First-principles data

We ran DFT-PBEsol on MoP [#187] (+0.75% uniaxial strain along [1-100]) and found that its electron-phonon coupling constant λ is 0.266 and its electrons' mean free path at 300 K is 11.09 nm. We ran DFT-PBEsol on CrB-type YSi [#63] and found that its electron-phonon coupling constant λ is 0.247 and its electrons' mean free path at 300 K is 8.220 nm. We ran DFT-r2SCAN on beta-AlLi [#227] and found that its electron-phonon coupling constant λ is 0.221 and its electrons' mean free path at 300 K is 15.56 nm. When bcc K (-2.4% biaxial strain in the (110) plane) is calculated with DFT-PBEsol, the electron-phonon coupling constant λ is 0.115 and the electrons' mean free path at 300 K is 41.99 nm. Experiment gives unstrained K (Im-3m) an electron–phonon coupling constant of 0.13 (empirical, from tunnelling, Tc and specific heat).